Simulation summary

K3BiAs6Se12 (space group P-3) / r²SCAN+rVV10 / linear pressure coefficient of Eg: -47.4 meV/GPa / calculated derivative of the band gap with respect to ln V: 0.85 eV / calculated V(∂Eg^dir/∂V): 0.85 eV / K: 17.8 GPa
K2Ni3Se4 (space group Fddd) / r²SCAN / Bader partial charge averaged over K sites: 0.82 e / Bader partial charge averaged over Ni sites: 0.31 e / Bader partial charge averaged over Se sites: -0.64 e
Na6BeO4 (space group P63mc) / r²SCAN / ⟨V_Bader⟩(Na): 8.5 Å³ / ⟨V_Bader⟩(Be): 1.5 Å³ / ⟨V_Bader⟩(O): 18.7 Å³
C9H9N3O2 (space group P-1) / r²SCAN+rVV10 / minimum carbon–hydrogen bond distance d_min: 1.08 Å / minimum oxygen–nitrogen bond distance d_min: 1.23 Å / minimum carbon–nitrogen bond distance d_min: 1.35 Å / nearest-neighbour N–N distance: 1.35 Å / nearest-neighbour C–C distance: 1.37 Å
BaNi9As5 (space group P63/mmc) / r²SCAN / Bader partial charge averaged over Ba sites: 1.35 e / Bader partial charge averaged over Ni sites: 0.03 e / Bader partial charge averaged over As sites: -0.32 e
TlZn4Sb3O12 (space group R3) / r²SCAN / in-plane (ab) electron effective mass: 0.74 mₑ / electron effective mass along c: 0.89 mₑ
RbTiIBr4 (space group C2/m) / r²SCAN+rVV10 / ΔEf: -1.41 eV/atom
Cd2(SeO3)F2 (space group Pnma) / r²SCAN / F 2p orbital occupancy per atom: 5.8 / DOS-weighted average of E − E_VBM over occupied F 2p states: -2.87 eV
alluaudite-type Na3In2(PO4)3 / r²SCAN / 11 component of the elastic stiffness tensor in Voigt notation: 139 GPa / 12 component of the elastic stiffness tensor in Voigt notation: 42.2 GPa / 13 component of the elastic stiffness tensor in Voigt notation: 64.7 GPa / 22 component of the elastic stiffness tensor in Voigt notation: 173 GPa / 23 component of the elastic stiffness tensor in Voigt notation: 53.8 GPa / 33 component of the elastic stiffness tensor in Voigt notation: 173 GPa
Hg2BrF2 (space group P-1) / r²SCAN+rVV10 / main component Vzz of the EFG tensor at Br: 31.3 ×10²¹ V/m² / asymmetry parameter η of the Br EFG tensor: 0.16 / absolute value of eQV_zz/h at the bromine nucleus: 233 MHz / Br NQR frequency ν_NQR (highest line): 117 MHz
In5Se5Br (space group Pmn21) / r²SCAN+rVV10 / main component Vzz of the EFG tensor at Br: -9.87 ×10²¹ V/m² / asymmetry parameter η of the Br EFG tensor: 0.34 / absolute value of eQV_zz/h at the bromine nucleus: 73.7 MHz / Br NQR frequency ν_NQR (highest line): 37.5 MHz
RuIr4Ga5 (space group P4/mmm), recoil-free γ-ray resonance absorption by ruthenium-99 / r²SCAN / Ru IS vs. Ru metal: -0.62 mm/s / electric quadrupole interaction parameter eQV_zz for ruthenium: 0.35 mm/s / main component Vzz of the EFG tensor at Ru: 4.46 ×10²¹ V/m² / asymmetry parameter η of the Ru EFG tensor: 0.00